Calculated properties

[ωB97M-V//ωB97X-D3(BJ)] gaseous WF6(NMe3), name: hexafluoro(trimethylamine)tungsten: W 5d contribution to the orbital occupied by the extra electron in the fragmented anion = 65 %, F 2p contribution to the orbital occupied by the extra electron in the fragmented anion = 28 %, excess-electron orbital weight outside the occupied shells of the isolated atoms (dissociated anion) = 7 %, root-mean-square (RMS) radius of the attached electron's orbital in the fragmented anion = 1.3 Å